Simulation summary

## TaPt$_{2}$Se$_{5}$Te in Cm, Sb atom occupying a Te lattice site, 1 of 6 replaced
rVV10 results
D(E) averaged from about 0.4 eV below to about 0.4 eV above E$_{F}$: 0.345 states/eV per atom